Simulation summary

Al1 N1, Se-on-N substitution (Se(N)), charge 0, spin 1/2, about Cs symmetry, nucleus: Al with 4 N at 1.90 to 1.92 Å and 1 Al at 2.64 Å, 2.64 Å from the atom with the most spin, mean of 2 alike
functional: hybrid DFT (HSE06)
quadrupole coupling eQVzz/h of ²⁷Al: 2.23 MHz
field-gradient asymmetry η: 0.23
net spin on the atom (in its Voronoi cell): 0.112 electrons
net s spin on the atom (in its PAW sphere): 0.002 electrons
net p spin on the atom (in its PAW sphere): 0.016 electrons
net d spin on the atom (in its PAW sphere): 0.015 electrons

α-Al2O3 (R-3c, #167), Mn-on-Al substitution (Mn(Al)), charge -1, spin 5/2, about C3 symmetry, nucleus: Al with 6 O at 1.81 to 1.98 Å, 3.63 Å from the atom with the most spin, mean of 3 alike
functional: r²SCAN on HSE06 geometries
quadrupole coupling eQVzz/h of ²⁷Al: -3.99 MHz
net spin on the atom (in its Voronoi cell): 0.002 electrons